Computed values

low-density a-InGaZnO4 (ρ = 5.24 g/cm³), O atom (bonded to 2 In and 1 Ga; 3.12 Å from the defect) at an O vacancy (charge 0; the missing O was bonded to 1 Ga and 2 Zn; nearest metals Zn at 1.4 Å, Zn at 1.6 Å, Ga at 1.6 Å, Zn at 3.5 Å and Ga at 3.6 Å); HSE06 on r2SCAN geometries (remark: such values missed their lab check; a learned potential made the glass); nuclear quadrupole coupling constant C_Q of ¹⁷O: 5.05 MHz